Calculated properties

DFT (PBEsol) run on SrCuSn2, (001) film, about 9 Å thick, with Al for the outermost Sn finished: work function Φ = 3.7 eV
rMS-RPBEl run on trigonal chromium selenide bromide (space group P3m1), freestanding sheet, 1-layer slab (remark: doubtful) finished: ionization potential (IP) = 5.7 eV